Computed values

Within r2SCAN, LaICl in C2/m, monoclinic is found to have a formation energy of -2.03 eV/atom. Within r2SCAN+U+rVV10, BaCrO3 in Cc is found to have a density of 5.77 g/cm³. Hf$_{3}$Se$_{2}$S$_{4}$ in C2/m, monoclinic was studied in r2SCAN+rVV10, where its formation energy equals -1.72 eV/atom. K$_{2}$SmCd$_{6}$ in P6/mmm, hexagonal was studied in a learned potential, on a structure that the potential relaxed and DFT didn't, where its volume by a learned potential, on a structure that it relaxed and DFT didn't equals 27.01 Å³ per atom, its formation energy by a learned potential, on a structure that it relaxed and DFT didn't equals -0.072 eV per atom and its energy above rivals by a learned potential, on a structure that it relaxed and DFT didn't equals 115 meV per atom. AgYF$_{4}$ in P3, trigonal was studied in r2SCAN, where its density equals 5.88 g/cm³ and its cohesive energy equals 5.13 eV/atom. Zr2FeNiSb2 in I-42d was studied in r2SCAN+rVV10, where its formation energy equals -0.69 eV/atom. When NaCl (rock-salt, Fm-3m) is measured, the cohesive energy is 3.25 eV per atom. When NaCl (rocksalt, Fm-3m) is measured, the density is 2.163 g/cm³ (single crystal). NaCl in F$\bar{4}$3m, cubic was studied in PBE, where its density equals 1.59 g/cm³ and its cohesive energy equals 3.04 eV/atom. Within HSE06, on r2SCAN+rVV10's cells, Tl$_{2}$Hf$_{3}$Se$_{4}$Br$_{6}$ in P$\bar{3}$, trigonal is found to have a change in the HSE06 band gap for 1% of stretch in the plane of 154 meV.